Computed values

r2SCAN+rVV10 run on tetragonal ZrO₂ (101)/graphene interface (remark: an idealized interface; this method failed its lab check) finished: inverse areal capacitance of the interface with ions held fixed = 11.9 m²/F, added EOT (electronic response only) = 4.1 angstrom
r2SCAN+rVV10 run on P21 HfZrO4(001) on Im-3m Mo(100) (remark: an idealized interface; this method failed its lab check) finished: inverse areal capacitance of the interface with ions held fixed = -1.2 m²/F, added EOT (electronic response only) = -0.4 angstrom
r2SCAN+rVV10 run on P21/c La2SiO5(010) on P63/mmc Ru(0001) (remark: an idealized interface; this method failed its lab check) finished: inverse areal capacitance of the interface with ions held fixed = 0.9 m²/F, added EOT (electronic response only) = 0.3 angstrom
r2SCAN+rVV10 run on rhombohedral AlF₃ (011̄2)/cubic TaC (100) interface (remark: an idealized interface; this method failed its lab check) finished: inverse areal capacitance of the interface with ions held fixed = -2.8 m²/F, added EOT (electronic response only) = -1.0 angstrom
r2SCAN+rVV10 run on tetragonal LaOF (001)/hexagonal Ti (101̄0) interface (remark: an idealized interface; this method failed its lab check) finished: inverse areal capacitance of the interface with ions held fixed = -2.9 m²/F, added EOT (electronic response only) = -1.0 angstrom
r2SCAN+rVV10 run on Fm-3m BaF2(111) on monolayer WS2 (remark: an idealized interface; this method failed its lab check) finished: inverse areal capacitance of the interface with ions held fixed = 9.0 m²/F, added EOT (electronic response only) = 3.1 angstrom
r2SCAN+rVV10 run on Cm ScAl3N4(010) on P63/mmc Ti(10-11), which rearranged (remark: an idealized interface; this method failed its lab check) finished: inverse areal capacitance of the interface with ions held fixed = -1.6 m²/F, added EOT (electronic response only) = -0.5 angstrom
r2SCAN+rVV10 run on tetragonal ZrO₂ (001)/cubic TaC (100) interface (remark: an idealized interface; this method failed its lab check) finished: inverse areal capacitance of the interface with ions held fixed = -1.2 m²/F, added EOT (electronic response only) = -0.4 angstrom
r2SCAN+rVV10 run on cubic SrF₂ (110)/cubic FeCo (110) interface (remark: an idealized interface; this method failed its lab check) finished: inverse areal capacitance of the interface with ions held fixed = -0.3 m²/F, added EOT (electronic response only) = -0.1 angstrom
r2SCAN+rVV10 run on cubic MgAl₂O₄ (110)/cubic FeCo (110) interface (remark: an idealized interface; this method failed its lab check) finished: inverse areal capacitance of the interface with ions held fixed = 0.3 m²/F, added EOT (electronic response only) = 0.1 angstrom
r2SCAN+rVV10 run on orthorhombic CaZrO₃ (010)/tetragonal TiAl (110) interface (remark: an idealized interface; this method failed its lab check) finished: inverse areal capacitance of the interface with ions held fixed = -2.1 m²/F, added EOT (electronic response only) = -0.7 angstrom
r2SCAN+rVV10 run on tetragonal Zr₃GeO₈ (101)/tetragonal TiAl (101) interface (remark: carriers leaked into the film; an idealized interface; this method failed its lab check) finished: inverse areal capacitance of the interface with ions held fixed = -3.7 m²/F, added EOT (electronic response only) = -1.3 angstrom
r2SCAN+rVV10 run on Pnma YF3(111) on Im-3m Nb(110) (remark: an idealized interface; this method failed its lab check) finished: inverse areal capacitance of the interface with ions held fixed = -0.7 m²/F, added EOT (electronic response only) = -0.2 angstrom
r2SCAN+rVV10 run on trigonal SiO₂ (101̄0)/fluorite-type NiSi₂ (110) interface (remark: an idealized interface; this method failed its lab check) finished: inverse areal capacitance of the interface with ions held fixed = -1.7 m²/F, added EOT (electronic response only) = -0.6 angstrom
r2SCAN+rVV10 run on cubic La₂Hf₂O₇ (110)/fcc Pt (110) interface (remark: an idealized interface; this method failed its lab check) finished: inverse areal capacitance of the interface with ions held fixed = 3.5 m²/F, added EOT (electronic response only) = 1.2 angstrom
r2SCAN+rVV10 run on zircon-type ZrSiO₄ (110)/cubic TaN (100) interface (remark: an idealized interface; this method failed its lab check) finished: inverse areal capacitance of the interface with ions held fixed = -3.0 m²/F, added EOT (electronic response only) = -1.0 angstrom
r2SCAN+rVV10 run on hexagonal BN (0001)/fluorite-type NiSi₂ (111) interface (remark: an idealized interface; this method failed its lab check) finished: inverse areal capacitance of the interface with ions held fixed = 4.2 m²/F, added EOT (electronic response only) = 1.5 angstrom
r2SCAN+rVV10 run on hexagonal Si₃N₄ (101̄0)/hexagonal Ti (0001) interface, which rearranged (remark: an idealized interface; this method failed its lab check) finished: inverse areal capacitance of the interface with ions held fixed = -1.7 m²/F, added EOT (electronic response only) = -0.6 angstrom
r2SCAN+rVV10 run on Fd-3m La2Zr2O7(110) on Fm-3m Pd(110) (remark: an idealized interface; this method failed its lab check) finished: inverse areal capacitance of the interface with ions held fixed = 3.9 m²/F, added EOT (electronic response only) = 1.3 angstrom
r2SCAN+rVV10 run on tetragonal ZrO₂ (001)/bcc Mo (100) interface (remark: an idealized interface; this method failed its lab check) finished: inverse areal capacitance of the interface with ions held fixed = -1.6 m²/F, added EOT (electronic response only) = -0.6 angstrom
r2SCAN+rVV10 run on tetragonal Zr₃GeO₈ (101)/fcc Au (111) interface (remark: an idealized interface; this method failed its lab check) finished: inverse areal capacitance of the interface with ions held fixed = 2.4 m²/F, added EOT (electronic response only) = 0.8 angstrom
r2SCAN+rVV10 run on orthorhombic LaScO₃ (100)/rutile IrO₂ (100) interface (remark: an idealized interface; this method failed its lab check) finished: inverse areal capacitance of the interface with ions held fixed = 0.9 m²/F, added EOT (electronic response only) = 0.3 angstrom
r2SCAN+rVV10 run on trigonal La₂O₃ (0001)/hexagonal Ru (0001) interface (remark: an idealized interface; this method failed its lab check) finished: inverse areal capacitance of the interface with ions held fixed = -0.8 m²/F, added EOT (electronic response only) = -0.3 angstrom
r2SCAN+rVV10 run on orthorhombic LaYO₃ (001)/fcc Cu (110) interface (remark: an idealized interface; this method failed its lab check) finished: inverse areal capacitance of the interface with ions held fixed = -0.4 m²/F, added EOT (electronic response only) = -0.2 angstrom
r2SCAN+rVV10 run on Pca21 ZrO2(110) on Fm-3m Au(110) (remark: an idealized interface; this method failed its lab check) finished: inverse areal capacitance of the interface with ions held fixed = 1.7 m²/F, added EOT (electronic response only) = 0.6 angstrom
r2SCAN+rVV10 run on Fm-3m ZrO2(111) on monolayer MoS2 (remark: an idealized interface; this method failed its lab check) finished: inverse areal capacitance of the interface with ions held fixed = 10.3 m²/F, added EOT (electronic response only) = 3.5 angstrom
r2SCAN+rVV10 run on cubic C (100)/hexagonal WC (101̄0) interface (remark: an idealized interface; this method failed its lab check) finished: inverse areal capacitance of the interface with ions held fixed = -1.3 m²/F, added EOT (electronic response only) = -0.5 angstrom
r2SCAN+rVV10 run on Fm-3m BaF2(111) on Pm-3m RuAl(111) (remark: an idealized interface; this method failed its lab check) finished: inverse areal capacitance of the interface with ions held fixed = -2.8 m²/F, added EOT (electronic response only) = -1.0 angstrom
r2SCAN+rVV10 run on epitaxial Ba0.75Sr0.25O on Si(001), with 6 added O atoms (remark: an idealized interface; not checked against measurements) finished: inverse areal capacitance of the interface with ions held fixed = 11.7 m²/F, added EOT (electronic response only) = 4.0 angstrom
r2SCAN+rVV10 run on I-42d SiO2(001) on Fm-3m Cu(100) (remark: an idealized interface; this method failed its lab check) finished: inverse areal capacitance of the interface with ions held fixed = -3.7 m²/F, added EOT (electronic response only) = -1.3 angstrom
r2SCAN+rVV10 run on Fm-3m BaF2(111) on Fm-3m Pd(111) (remark: an idealized interface; this method failed its lab check) finished: inverse areal capacitance of the interface with ions held fixed = -0.5 m²/F, added EOT (electronic response only) = -0.2 angstrom
r2SCAN+rVV10 run on P3121 GeO2(10-10) on Fm-3m Ag(111) (remark: an idealized interface; this method failed its lab check) finished: inverse areal capacitance of the interface with ions held fixed = -2.5 m²/F, added EOT (electronic response only) = -0.9 angstrom